Simulation summary

| formula | symmetry | system | method | remark | result |
|---|---|---|---|---|---|
| a free-standing (110) film of 6 cation layers cut from rutile (P42/mnm) GeO2 | - | 2×1 cell, bare | r²SCAN+rVV10 | the same calculation in HSE06 missed its lab check; the k-mesh can miss a band edge | ionisation energy I from bulk Ev (mean of top and bottom faces) 8.49 eV |
| Li-substituted m-phase Hf0.5Zr0.5O2 (P21/c) with a Li cation fraction of 6.25% and a compensating O-vacancy fraction of 4.69% | - | unstressed, disorder represented by a single Hf15Zr15Li2O61 quasirandom cell | DFT (PBEsol) | not checked against measurements | calculated energy gap (counting any defect levels) 3.75 eV |
| Al3Sc (L12, Cu3Au structure type), Σ5 (310)[001] symmetric tilt GB, Zn on Sc site | - | one impurity atom per 1.06 nm² | r2SCAN meta-GGA | not checked against measurements | Rice-Wang strengthening energy per solute atom (positive = strengthening, negative = embrittling), solute in its most stable site on either fracture surface -0.49 eV; Δ(2γ_int), solute at its most stable site on either fracture surface -0.07 J m⁻²; free surface segregation energy E_seg (bulk Al3Sc substitutional reference, solute in its lowest-energy site on either fracture surface, exothermic negative) -1.52 eV |
| ZrSi2 | Cmcm | free-standing 3.22 nm thick (010) film, 21 atomic layers, both faces Si-terminated and cut 2.14 Å above the next Zr layer, 300 K, current along [100] | PBEsol on rescaled r²SCAN geometries | not checked against measurements | ballistic conductance per unit width G/W 14.5 G₀/nm; ballistic conductance per unit area 0.352 ×10¹⁵ S/m²; ballistic conductance per unit area relative to bulk 1.04; relative conductivity σ/σ_bulk (constant-τ approximation, same τ for both) 0.836 |
| the reaction Si2H6* → SiH3SiH2* + H* on Si-terminated IrSi(011) (axes b < a < c) precovered with 7.6 Si per nm² | - | 1.57 nm² cell | RPBE//rev-vdW-DF2 | not checked against measurements | energy change of the surface reaction, each species adsorbed on its own -0.98 eV |
| amorphous InZnO_x (In/Zn = 2/1) | - | O atom (bonded to 4 In at 2.12 to 2.22 Å), defect-free, melt-quenched sample 7 | r2SCAN meta-GGA | such values missed their lab check; a learned potential made the glass | ¹⁷O C_Q 3.22 MHz; EFG tensor asymmetry 0.74 |
| wurtzite GaN | P63mc | phosphorus atom occupying a nitrogen lattice site neighboring a beryllium atom occupying a gallium lattice site, charge 0, spin 1/2, about Cs symmetry, nucleus: Ga with 4 N at 1.97 to 1.98 Å, 3.14 Å from the atom with the most spin | r²SCAN on HSE06 geometries | - | nuclear quadrupole coupling constant (NQCC) of gallium-69 7.13 MHz; local spin population from Voronoi analysis -0.001 electrons |
| gas-phase conversion of Sn(CH3)(OH)3 to Sn(OH)4 via protonolysis by H2O with release of CH4 | - | - | ωB97M-V//ωB97X-D3(BJ) | - | enthalpy of reaction at 298 K -26.3 kJ mol⁻¹; ΔG of reaction at 100 °C and 1 bar -21.2 kJ mol⁻¹; ΔG of reaction at 200 °C and 1 bar -20.1 kJ mol⁻¹; ΔG of reaction at 300 °C and 1 bar -19.0 kJ mol⁻¹; ΔG of reaction at 400 °C and 1 bar -18.0 kJ mol⁻¹ |
| cubic Y2O3 | - | oxygen interstitial neighboring a hafnium atom occupying an yttrium lattice site, q = -2, point group C1 | PBEsol at r²SCAN's lattice | - | oxygen–hafnium bond distance in the defect center 2.072 Å |
| alpha-Al2O3 | - | interstitial copper atom neighboring a nitrogen atom occupying an oxygen lattice site, charge -1, spin 1/2, about C1 symmetry, nucleus: Cu with 1 N at 1.93 Å, 3 O at 2.01 to 2.29 Å and 2 Al at 2.12 to 2.25 Å, part of the defect, 2.12 Å from the atom with the most spin | r²SCAN on HSE06 geometries | transition-metal guests' couplings missed their lab check; this charge is never the stable one | ⁶³Cu isotropic hyperfine constant 2683 MHz; ⁶³Cu anisotropic hyperfine constant b (A∥ = a + 2b) 71.1 MHz |
| gas-phase dissociative ionization of WOCl4(thf) forming the WOCl4⁺ ion and neutral tetrahydrofuran plus 2 e⁻ | - | thf: tetrahydrofuran | ωB97M-V//ωB97X-D3(BJ) | not checked against measurements | thermochemical threshold at 0 K 11.32 eV |
| reaction Al(CH3)2Cl* → Al(CH3)Cl* + CH3* on Al-terminated RuAl(100) precovered with 2.5 Me-amd per nm² | - | 1.61 nm² cell, Me-amd: N,N'-dimethylacetamidinate | harmonic transition-state theory on r²SCAN+rVV10//rev-vdW-DF2 | the same calculation in rev-vdW-DF2 missed its lab check on clean surfaces' barriers; the layer rearranges into a higher form than its reference, and a lower one may exist; may be too fast, as any rise to the separated fragments isn't counted | log₁₀ of the forward rate constant kf (s⁻¹) at 200 °C 2.0; log₁₀ of the forward rate constant kf (s⁻¹) at 300 °C 3.9; log₁₀ of the forward rate constant kf (s⁻¹) at 400 °C 5.3 |